{"compound": "zinc blende GaN with Sr on 4.17% of the cation sites and Sn on 4.17% of the cation sites", "system": "stress-free, one quasi-random Ga44Sr2Sn2N48 cell", "method": "HSE06 on r2SCAN+rVV10 geometries", "remark": "not checked against measurements", "energy above the wurtzite phase [meV per formula unit]": 36.4}